acetylacetone (enol) adsorbed on Si(100)-(2×1), with one Cl on each dimer atom, molecularly adsorbed at 0.85 per nm² by r2SCAN+rVV10 => shortest nonbonded C···Cl distance between adsorbate C and surface Cl 3.22 Å
hexafluoroacetylacetone (enol) adsorbed on Si0.5Ge0.5(100)-(2×1), with one Cl on each dimer atom, molecularly adsorbed at 0.82 per nm² by r2SCAN+rVV10 (remark: one random arrangement of the alloy) => shortest nonbonded C···Cl distance between adsorbate C and surface Cl 3.31 Å